Computed values

Compound & Symmetry & Functional & Result \\
\hline
Ta2Mn2Ir3Rh & Fmmm, No. 69 & PET-OMat-S (machine-learned potential) & Voigt–Reuss–Hill shear modulus 122.1 GPa; Young's modulus (Voigt–Reuss–Hill average) 306.3 GPa; highest phonon frequency at q = 0 for the cell used in the calculation 248.7 cm^-1; ΔH_mix relative to TaMnIr2 (P4/mmm) and TaMnRh2 (P4/mmm) -4.592 meV per atom; Poisson's ratio νH in the Hill approximation 0.254; longitudinal acoustic velocity (polycrystalline average) 4.775 km/s \\
Ga3Al2P3As2 & R3m & DFT (PBEsol) & lowest zone-center optical phonon frequency (negative if imaginary) 51.47 cm^-1; Tr(κL)/3 at room temperature 29.66 W/m·K; κL (⊥ c, 300 K) 35.07 W/m·K; c-axis component of the lattice thermal conductivity tensor at room temperature 18.84 W/m·K; lattice thermal conductivity (κxx + κyy + κzz)/3 at room temperature with one isotope per element 30.15 W/m·K \\